DFT results

Crystal; Symmetry; System; Method; Result
Ca2V3O8; C2/m; at 600 K; r²SCAN+U; "lattice contribution to the thermal conductivity parallel to a 2.9 W m-1 K-1; κ_ph ∥ b 3.1 W m-1 K-1; lattice thermal conductivity κ_l in the c direction 3.5 W m-1 K-1"
triclinic ScSeS; P-1; at 300 K; r2SCAN; "lattice contribution to the thermal conductivity parallel to a 3.0 W m-1 K-1; κ_ph ∥ b 3.0 W m-1 K-1; lattice thermal conductivity κ_l in the c direction 2.5 W m-1 K-1"
trigonal iron indium fluoride FeInF6; P-31c; at 600 K; r²SCAN+U; "κ_lat 2.4 W m-1 K-1; lattice thermal conductivity κ_pure of isotopically pure material 2.4 W m-1 K-1; κ_lat (grain size 100 nm) 2.1 W m-1 K-1; lattice thermal diffusivity (D_lat) 0.79 mm²/s; C_V per unit volume 3.01 MJ/(m³ K); heat-capacity-weighted mean anharmonic linewidth relative to frequency (%) 7.4"
orthorhombic dicalcium cuprate; Immm; at 300 K; r2SCAN; "lattice contribution to the thermal conductivity parallel to a 8.9 W m-1 K-1; κ_ph ∥ b 12 W m-1 K-1; lattice thermal conductivity κ_l in the c direction 9.4 W m-1 K-1"
trigonal SrAl2Ge2O8; P-3; at 300 K; r2SCAN; "κ_lat 4.7 W m-1 K-1; lattice thermal conductivity κ_pure of isotopically pure material 4.8 W m-1 K-1; κ_lat (grain size 100 nm) 3.5 W m-1 K-1; lattice thermal diffusivity (D_lat) 2.4 mm²/s; C_V per unit volume 1.99 MJ/(m³ K); heat-capacity-weighted mean anharmonic linewidth relative to frequency (%) 1.8"
rhombohedral magnesium gallium chromium sulfide Mg2GaCr3S8; R-3m; at 600 K; r2SCAN; "κ_lat 5.0 W m-1 K-1; lattice thermal conductivity κ_pure of isotopically pure material 5.0 W m-1 K-1; κ_lat (grain size 100 nm) 3.1 W m-1 K-1; lattice thermal diffusivity (D_lat) 2.4 mm²/s; C_V per unit volume 2.11 MJ/(m³ K); heat-capacity-weighted mean anharmonic linewidth relative to frequency (%) 2.0"
orthorhombic BaCu(PO4)F; P212121; at 300 K; r2SCAN; "κ_lat 1.7 W m-1 K-1; lattice thermal conductivity κ_pure of isotopically pure material 1.7 W m-1 K-1; κ_lat (grain size 100 nm) 1.4 W m-1 K-1; lattice thermal diffusivity (D_lat) 0.74 mm²/s; C_V per unit volume 2.34 MJ/(m³ K); heat-capacity-weighted mean anharmonic linewidth relative to frequency (%) 3.2"
α-boron oxide; -; at 600 K; r2SCAN; "lattice contribution to the thermal conductivity parallel to a 6.1 W m-1 K-1; κ_ph ∥ b 6.1 W m-1 K-1; lattice thermal conductivity κ_l in the c direction 3.2 W m-1 K-1"